## I (I4/mmm)
vdW-DF2 results
density of states within about 0.2 eV of the Fermi level: 0.639 states/eV per atom

## ordered MgSe₀.₁₂₅Te₀.₈₇₅ (Fmm2)
DFT-HSE06 results
computed band gap: 3.14 eV